DFT results

r2SCAN gives Sc solute at the Σ9(114)[1-10] STGB in bcc Mo (substituting for Mo 1.9 Å from the boundary plane, one solute atom per 0.84 nm²) (remark: this method missed its lab check) a segregation energy from substitutional solution in bulk molybdenum (negative when the solute is bound) of -0.10 eV.